Computed values

Fr2I6InY (space group Fm-3m), Cl dopant on an I site, on 1 of 24 sublattice sites | DFT (PBEsol) (remark: doubtful: this method may have relaxed the cell to another structure than the given one) | theoretical largest energy gap near the Fermi level: 2.226 eV | theoretical gap between the highest occupied and lowest unoccupied levels: 2.226 eV
Ti4Pt4GeSi3 (space group I-42m) | DD-RSH-CAM | theoretical largest energy gap near the Fermi level: 1.514 eV | theoretical gap between the highest occupied and lowest unoccupied levels: 1.514 eV
Bi2CaO6Sn (space group R3) | hybrid DFT (HSE06) | theoretical largest energy gap near the Fermi level: 4.263 eV | theoretical gap between the highest occupied and lowest unoccupied levels: 4.263 eV
InN8Sc6Y (space group C2/m) | optB86b-vdW | theoretical largest energy gap near the Fermi level: 0.408 eV | theoretical gap between the highest occupied and lowest unoccupied levels: 0.408 eV
S6SnTiZr, neutral Sn monovacancy in a sheet, supercell of 36 atoms | HISS | theoretical largest energy gap near the Fermi level: 1.921 eV | theoretical gap between the highest occupied and lowest unoccupied levels: 1.921 eV
HfSe4Te, 2D slab | DFT (r2SCAN) | theoretical largest energy gap near the Fermi level: 1.226 eV | theoretical gap between the highest occupied and lowest unoccupied levels: 1.226 eV
As2Ba2Mn2O (space group C2/m), S dopant on an O site, on 1 of 4 sublattice sites | r2SCAN+rVV10 | theoretical largest energy gap near the Fermi level: 1.132 eV | theoretical gap between the highest occupied and lowest unoccupied levels: 1.132 eV
Pb3Cd5S6Te2 (space group Cm), Se substituting for S (site 2 of 6), 1 in 12 | rev-vdW-DF2 | theoretical largest energy gap near the Fermi level: 0.867 eV | theoretical gap between the highest occupied and lowest unoccupied levels: 0.867 eV
LiNbO3-type O3TiZn (space group R3c), Ru dopant on a Zn site, on 1 of 8 sublattice sites | GW (G₀W₀@PBE) | theoretical largest energy gap near the Fermi level: 2.777 eV | theoretical gap between the highest occupied and lowest unoccupied levels: 2.777 eV [measured: undoped O3TiZn (R-3): band gap 3.06 eV]
wurtz-stannite Cu2MgS4Si, Se dopant on a S site (site 2 of 3), on 1 of 16 sublattice sites | DFT (r2SCAN) | theoretical largest energy gap near the Fermi level: 2.124 eV | theoretical gap between the highest occupied and lowest unoccupied levels: 2.124 eV [measured: undoped Cu2MgS4Si (orthorhombic, Pmn21): band gap 3.2 eV]
Cl6Cs2KRh (space group Fm-3m), neutral Cs monovacancy, supercell of 40 atoms | DD-RSH-CAM (remark: doubtful: the k-mesh, or the interpolation on it, may be too coarse) | theoretical largest energy gap near the Fermi level: 2.701 eV | theoretical gap between the highest occupied and lowest unoccupied levels: 2.701 eV
PtS8Sn3 (space group R-3m), neutral antisite Pt on the S sublattice (next to 3 Sn), supercell of 24 atoms | GAM | theoretical largest energy gap near the Fermi level: 0.608 eV | theoretical gap between the highest occupied and lowest unoccupied levels: 0.608 eV
F6Li2V (space group P42/mnm), Zn dopant on a Li site, on 1 of 8 sublattice sites | hybrid DFT (HSE06) (remark: doubtful) | theoretical largest energy gap near the Fermi level: 1.189 eV
kawazulite (Bi2SeTe2), O dopant on a Se site, on 1 of 7 sublattice sites | HSE06+D3(BJ) | theoretical largest energy gap near the Fermi level: 0.445 eV | theoretical gap between the highest occupied and lowest unoccupied levels: 0.445 eV [measured: undoped Bi2SeTe2 (R-3m): band gap 0.3 eV]
Al2B2CaO7 (space group R32) | r2SCAN+rVV10 | theoretical largest energy gap near the Fermi level: 5.254 eV | theoretical gap between the highest occupied and lowest unoccupied levels: 5.254 eV
GeSi3C3Sn (space group C2), B substituting for C (site 4 of 4), 1 in 12 | r2SCAN+rVV10 | theoretical largest energy gap near the Fermi level: 0.457 eV | theoretical gap between the highest occupied and lowest unoccupied levels: 0.000 eV